DFT results

| crystal | case | theory | remark | result |
|---|---|---|---|---|
| SiH3(NMe2) adsorbed on bare InP(110) | coverage 0.68 per nm², intact | r²SCAN+rVV10 | - | shortest N_ads–In_surf bond distance 2.38 Å; largest adsorption-induced change in Si-N bond length 0.093 Å; largest adsorption-induced change in C-N bond length 0.025 Å; largest adsorption-induced change in Si-H bond length -0.013 Å |
| atomic N adsorbed on fluorinated bixbyite In2O3(111), with 3.4 bridging F per nm² | coverage 0.56 per nm² | r²SCAN+rVV10 | the gap nearly closes, so it's sensitive to the cell and method; a bond of the surface opens | shortest N_ads–In_surf bond distance 2.35 Å; shortest N_ads–O_surf bond distance 1.24 Å |